First-principles data

* Mo3S4SeTe (Cm, monoclinic): HISS calculated smallest direct gap 1.997 eV